Computed values

PBEsol+DMFT run on Y2Cr2CSi2 [C2/m, #12] finished: largest paramagnetic-state d-shell local moment at long times = 0.269 μ_B, maximum equal-time d-shell moment = 1.986 μ_B, ratio of the quasiparticle effective mass to the band mass = 1.259
r2SCAN run on BaSrPb4O6 [Amm2, #38] (remark: doubtful) finished: mh* (harmonic average over directions) = 0.670 m_0
HSE06 run on Au7Cu2 [P-31m, #162] finished: near-Fermi-level density of states (DOS, window half-width ≈ 0.2 eV) = 0.220 states/eV per atom
r²SCAN+D3(BJ) run on W3Se3S2Te [Cm, #8], sheared by +2.25% between the [100] and [010] axes finished: mh* (harmonic average over directions) = 0.801 m_0, median optical transition energy E_med = 4.212 eV, energy relative to the unstrained structure = 2.618 meV atom⁻¹, shear component of the stress tensor = 1.817 GPa
HSE06+D3 run on C5H5FAtN [P21/m, #11] finished: computed band-gap energy = 2.72 eV
PBEsol run on Ti2Mn2Ir2GaSi [C222], spins up-up-down finished: spin polarization near the Fermi level = -36.73 %, energy relative to the ferromagnetically initialized state = 0.000 meV per Mn atom
PET-MAD-S 1.6 (machine-learned potential) run on Cu2GaAlO4 [P-3m1], -0.8% biaxial strain in the (0001) plane finished: energy relative to the unstrained structure = 1.411 meV atom⁻¹, average in-plane stress (σxx + σyy)/2 (tensile > 0) = -2.765 GPa
PBEsol run on Al3BAs4 [Cm, #8] finished: computed direct gap Eg,dir = 0.787 eV
SevenNet-l3i5 (machine-learned potential) run on HfAl4C5 [R-3m] finished: wavenumber of the lowest-lying optical phonon at the Brillouin zone centre (negative if imaginary) = 95.07 cm⁻¹
r2SCAN run on Co3Ni2Cu2 [C2/m, #12] finished: computed band-gap energy = 0.00 eV
WC run on Cs2NbVS4 [P-6m2] (remark: doubtful: it includes the strain energy of another functional's geometry) finished: ΔHf = -1.07 eV per atom
r²SCAN-L run on KCd2Zn2As3 [R-3m] (remark: doubtful: it includes the strain energy of another functional's geometry) finished: ΔHf = -0.34 eV per atom
HSE06 run on Cr3GaTiSe8 [R3m, #160], parallel magnetic moments finished: largest local magnetic moment (spin contribution) = 3.085 μ_B
PBEsol run on CaBF5 [Pmn21, #31] finished: E_onset (α = 10 μm⁻¹) = 8.307 eV, R(589 nm) = 3.997 %, refractive index at a wavelength of 589 nm = 1.500, extinction coefficient k at 589 nm = 0.000, refractive index at a wavelength of 193 nm = 1.631, extinction coefficient k at 193 nm = 0.000
r²SCAN+D4 run on carbon tetrafluoride phase II, 1 GPa finished: computed direct gap Eg,dir = 10.59 eV
PBEsol run on CsNa2As [Pmmn, #59] (remark: without LO-TO splitting) finished: highest optical phonon frequency at Γ = 209 cm⁻¹